Calculations on lithium zinc thiophosphate (I-4) ((001) plane strained biaxially by -4.5%) with DFT-LDA yield an E_strain of 8.041 meV/atom and a half-trace of the in-plane stress tensor (compression negative) of -1.453 GPa.

Calculations on ZrSi4Ge5 (I-4m2) with SevenNet-0 (machine-learned potential) yield a softest optical mode frequency at q = 0 (negative if unstable) of 13.63 cm-1.

With MACE-MPA-0 (machine-learned potential), we obtain for Ga6N3P2As (P3m1) a mean atomic volume of 16.5 Å³ per atom.

With r²SCAN, we obtain for WZrRuN3 (P-6) a calculated band-gap energy of 0.00 eV.

With r²SCAN, we obtain for a sheet of tin ditelluride an ionization energy of 5.39 eV.

With rev-vdW-DF2, we obtain for Au2CsCl3 (Cmcm) (remark: doubtful: it relaxed to a cell whose proportions differ from the given one's by over 8%) an electron effective mass of 0.58 m0.

Calculations on Ge2InGaTe5 (P3m1) ((0001) plane strained biaxially by +1%) with DFT-LDA (remark: doubtful: the k-mesh, or the interpolation on it, may be too coarse) yield a density of states N(E) averaged over approximately E_F ± 0.2 eV of 0.358 states/eV per atom.

Calculations on CdS (P63mc) (on the lattice of CdSe) with r²SCAN yield a hole effective mass (harmonic mean over directions) of 0.396 m0. As measured, unstrained CdS (wurtzite, P63mc) has a hole mass of 0.8 m_e.